First-principles data

Within r2SCAN, CuAg2AsO4 in P1, #1 is found to have an a-axis lattice constant of 4.999 Å, a b-axis length of 5.059 Å and a unit-cell edge length c of 5.292 Å. W3V4 in I4/mmm, #139 was studied in PET-OMAD-S (machine-learned potential), where its shear modulus (VRH average) equals 53.48 GPa, its E_VRH equals 148.3 GPa, its elastic stiffness c11 equals 326.0 GPa, its elastic stiffness c12 equals 167.3 GPa, its elastic stiffness c13 equals 163.8 GPa and its elastic stiffness c33 equals 327.7 GPa. Within r2SCAN, P substituting for Se in In2TeSe in R-3m (1 in 7) is found to have an a-axis lattice constant of 4.264 Å, a unit-cell edge length c of 20.77 Å, an average nearest-neighbor distance at the 6-coordinate dopant site of 2.811 Å and a volumetric strain based on volume per atom of -1.612 %. PdFeP in P4/nmm, #129 was studied in SevenNet-l3i5 (machine-learned potential), where its cell volume per atom equals 12.5 Å3/atom. A neutral Cu vacancy (next to 3 Al, 6 Cu and 3 Pt) in PtCu3Al in R3m (35-atom cell) was studied in WC, where its average DOS within approximately ±0.4 eV of the Fermi level equals 0.396 states/eV per atom. P substituting for S (site 1 of 3) in Ga4TeS3 in Cm (1 in 12) was studied in rVV10, where its substitutional energy equals 1.46 eV. the CuAuPt4 (110) surface in P4/mmm, #123 (3.9 Å film) was studied in HSE06, where its calculated bandgap equals 0.00 eV. Within LDA, Mo2SeTe3 in P2/m (remark: doubtful: it includes the strain energy of another functional's geometry) is found to have an E_f of -0.34 eV atom⁻¹.